Computed values

[MACE-MPA-0 (machine-learned potential)] InGaSeTe [C2] (remark: without LO-TO splitting): highest Γ-point phonon frequency = 221 cm⁻¹
[hybrid DFT (HSE06)] MgCdZnO₃ [P3̄m1]: calculated max. energy gap near EF = 1.966 eV, calculated gap between the highest occupied and lowest unoccupied levels = 1.966 eV
[hybrid DFT (HSE06)] Hf3GeO8 [P-43m]: calculated max. energy gap near EF = 5.996 eV, calculated gap between the highest occupied and lowest unoccupied levels = 5.996 eV
[MACE-MPA-0 (machine-learned potential)] ordered In₀.₂₅Al₀.₇₅Sb [Pmm2]: bulk elastic modulus = 49 GPa